crystal; symmetry; method; result
Li4Ni2Si3O10; #15; r2SCAN+U; K_0 93 GPa
(100) Nd3IrSi2 surface; #62; r²SCAN; workfunction 2.8 eV